Within r2SCAN+rVV10, S (P3<sub>1</sub>21) is found to have an E<sub>f</sub> of 0.04 eV/atom. Measurements on S (β (monoclinic), P21/c) find a formation enthalpy of 0.3 kJ/mol, or 0.0031 eV/atom.
Within r2SCAN+U, RhCrK<sub>2</sub>F<sub>6</sub> (Fm-3m) is found to have a magnetic moment per atom of 0.50 μB per atom.
Within r2SCAN, YbScAs2 (R-3m) is found to have an E<sub>f</sub> of -1.51 eV/atom.
Within r2SCAN, GdFe4Ni2Ga6 (Immm) is found to have a site magnetic moment (max.) of 7.08 μ_B, a volume magnetization μ<sub>0M</sub> of 0.00 T, an absolute spin polarisation at the Fermi level of 0.0 % and an energy change from FM to the most stable non-FM ordering of -11 meV per magnetic atom.
SnAgMg (F-43m) was studied in r2SCAN, where its magnetic moment per atom equals 0.00 μB per atom.
Within r2SCAN+rVV10, Ga<sub>2</sub>CaSe<sub>4</sub> (I422) is found to have a computed E<sub>g</sub> (direct) of 2.21 eV.
CeK<sub>3</sub>F<sub>7</sub> (Pmn2<sub>1</sub>) was studied in r2SCAN+U, where its computed E<sub>g</sub> equals 3.51 eV.
Sn<sub>2</sub>MgF<sub>6</sub> (P2<sub>1</sub>/c) was studied in r2SCAN, where its atomic volume equals 18.6 Å^3/atom.
Within r2SCAN, Fe<sub>4</sub>Tl<sub>3</sub>F<sub>13</sub> (I4/mmm) (remark: the magnetic order is undecided) is found to have a magnetic moment per atom of 0.00 μB per atom.
La<sub>2</sub>BrCl<sub>2</sub> (C2/m) was studied in HSEsol, where its atomic volume equals 31.1 Å^3/atom.
Fe<sub>2</sub>Ba<sub>2</sub>O<sub>5</sub> (Cmcm) was studied in r2SCAN+U, where its atomic volume equals 15.4 Å^3/atom.
Ni<sub>3</sub>Li<sub>4</sub>F<sub>12</sub> (P-1) was studied in r2SCAN+U, where its atomic volume equals 9.7 Å^3/atom.
Within HSE06, MoCaF<sub>6</sub> (Fm-3m) is found to have a computed E<sub>g</sub> (direct) of 2.27 eV and a density ρ of 2.78 g/cm³.
Within PBE, CsBaICl2 (Pnma) is found to have a magnetic moment per atom of 0.00 μB per atom.
Lu<sub>2</sub>LaNaO<sub>5</sub> (Cm) was studied in r2SCAN+rVV10, where its computed E<sub>g</sub> equals 4.21 eV.
Within PBE, Be<sub>3</sub>B<sub>2</sub>O<sub>3</sub>N<sub>2</sub> (Cmc2<sub>1</sub>) is found to have an atomic volume of 6.5 Å^3/atom.